{"formula": "lateral Cu diffusion within the coincidence-lattice interface of Ir(111) on Ti-terminated TiN(111)", "case": "16:13 coincidence cell, rotation angle 13.9°, TiN strained by 0.8% and 0.8%", "xc": "DFT-PBEsol", "remark": "the same calculation in r2SCAN missed its lab check; an idealized interface; metastable, as the host can rebuild around the defect", "migration barrier of the pair of substitutional Cu and a vacancy on Ir sites (along [-101]) [eV]": 2.65, "migration barrier of the pair of substitutional Cu and a vacancy on Ir sites (along [1-21]) [eV]": 2.65}